We ran r²SCAN+rVV10 on AbA-BcB-AbA-stacked 3-layer MoSe₂ (stacking listed bottom to top, anions in uppercase) (remark: not checked against measurements) and found that its mean electrostatic potential at layer 2's atoms minus layer 1's (from the bottom) is -38.8 mV, its electron transfer upward from layer 1 to layer 2 is 1.43 ×10¹² cm⁻², its mean electrostatic potential at layer 3's atoms minus layer 2's (from the bottom) is 38.8 mV and its electron transfer upward from layer 2 to layer 3 is -1.43 ×10¹² cm⁻².
When the band of the Zr-O stretch of O bonded to Hf and Zr (mixed with the skeletal bend at Hf bonded to five O; skeletal bend at Zr bonded to three Cl and two O; one mode per cell) at the reacting site after the step Hf-O-H* + ZrCl4 → Hf-O-ZrCl3* + HCl (earlier: HfCl4 binds at O-H and loses Cl as HCl, then H2O replaces the grafted group's Cl with OH, releasing HCl (three times)) on low-cristobalite SiO₂(101) (single-silanol coverage: 4.9 nm⁻²) (1.6 nm² per periodic cell) is calculated with PBEsol (remark: not checked against measurements; the product may have lower forms; less sure, as it couples to atoms that were held), the infrared intensity (per cell, field normal to the surface) is 13 km/mol.